formula & space group & theory & result \\
\hline
ordered Ti0.5Zr0.5N & P-6m2 & DFT (PBEsol) & crystallographic density D_x 6.410 g/cm³; average nearest-neighbour interatomic distance 2.195 angstrom; lattice parameter a 2.995 angstrom; lattice parameter c 5.571 angstrom; mean bond length between the Ti site and its 6 nearest neighbours 2.169 angstrom \\
HfZr2TaSi4 & Pmmm & DFT (PBEsol) & longest center-to-vertex distance in the Zr coordination polyhedron 3.052 angstrom \\